With r2SCAN+rVV10, we obtain for a Zr atom (bonded to 4 F, and to 2 O of the surface) of intact adsorbed ZrF4 on α-cristobalite SiO2(101) with 4.9 single silanols per nm² (coverage 0.61 per nm²) a shortest Zr–F bond length of 1.89 Å, a longest Zr–F bond of 1.98 Å, a distance from Zr to the nearest surface O atom of 2.40 Å, a longest Zr–O(surf) bond length of 2.41 Å and a height above the topmost non-hydrogen atom of the adsorbate-free surface of 1.5 Å.